Simulation summary

compound  method  remark  relative energy of substitutional Al, referenced to the most stable Al state there [eV]  E(Al_Ru + V_Ru pair) − E(most stable Al state there) [eV]  energy difference between the Al interstitial or interstitialcy and the most stable state of Al there [eV]
Al diffusion along the (21-31) twin boundary in hcp Ru  DFT (r2SCAN)  this method missed its lab check  0.00  1.20  1.10